DFT results

the gas-phase dissociation BH2(NEt2) → BH(NEt2) + H | ωB97M-V//ωB97X-D3(BJ) (remark: not checked against measurements) | dissociation energy at 0 K: 4.57 eV